formula & space group & case & theory & remark & top zone-centre optical mode [1/cm] \\
\hline
monoclinic C$_{10}$H$_4$Br$_2$N$_4$S$_4$ & P2$_1$/c & P = 1 GPa & rVV10 & without LO-TO splitting & 3157 \\
MnFe4Pt3Ni4 & Pmmm & - & PBEsol & without LO-TO splitting & 269 \\
LaCr7O12 & Im-3 & - & MACE-MPA-0 (machine-learned potential) & without LO-TO splitting & 523 \\
tetragonal Ti$_5$Nb$_4$Ir & P4/mmm & - & PBEsol & without LO-TO splitting & 292 \\
tetragonal CoPt$_2$Pd$_2$ & I4/mmm & - & PBEsol & without LO-TO splitting & 253 \\
Pd2Si & Fm-3m & - & optB86b-vdW & without LO-TO splitting & 316 \\
Ba2LiAuIn4 & Amm2 & - & PET-OMat-S (machine-learned potential) & without LO-TO splitting & 342 \\
Rb5AuO2Se & P4/mmm & - & MACE-MPA-0 (machine-learned potential) & without LO-TO splitting & 540 \\
monoclinic LiLu$_2$RuO$_6$ & C2/m & - & SevenNet-l3i5 (machine-learned potential) & without LO-TO splitting & 675 \\
Sc3CuO & P4/mbm & - & LDA & without LO-TO splitting & 499 \\
rhombohedral LaTlSeTe & R3m & - & PET-OMat-S (machine-learned potential) & without LO-TO splitting & 137 \\
cubic YAgCuSn & F$\bar{4}$3m & - & PBEsol & without LO-TO splitting & 169 \\